r2SCAN+D3(BJ) run on γ-GaSe, biaxial ε∥ = -1.2%, (0001) plane finished: strain perpendicular to the (0001) plane = 0.658 %
PBE run on ordered Mg0.5Zn0.5O (#160), biaxial ε∥ = -4.5%, (0001) plane finished: strain perpendicular to the (0001) plane = 3.166 %
PBE+D3(BJ) run on ordered GaTe0.25Se0.25S0.5 (#156), biaxial ε∥ = -0.8%, (0001) plane finished: strain perpendicular to the (0001) plane = 0.462 %
PBEsol run on Ni2AuAlSb2 (#160), biaxial ε∥ = -1.2%, (0001) plane finished: strain perpendicular to the (0001) plane = 1.507 %
PBE+D3(BJ) run on HfMoS4 (P-6m2), -0.5% biaxial strain in the (0001) plane finished: strain perpendicular to the (0001) plane = 0.141 %
r2SCAN run on InGaAs2 (P3m1), -1.6% biaxial strain in the (0001) plane finished: strain perpendicular to the (0001) plane = 0.715 %
PBE run on wurtzite CdTe, biaxial ε∥ = +3%, (0001) plane finished: strain perpendicular to the (0001) plane = -2.092 %
LDA run on Hf5CN4 (#166), biaxial ε∥ = -1.5%, (0001) plane finished: strain perpendicular to the (0001) plane = 1.267 %